Simulation summary

Q: What does r2SCAN give for Ti₄C₃N [R-3m, rhombohedral]?
A: The average volume per atom is 10.0 Å³/atom.

Q: What does r2SCAN+rVV10 give for CoGaSe3 [C2/m]?
A: The average volume per atom is 19.6 Å³/atom.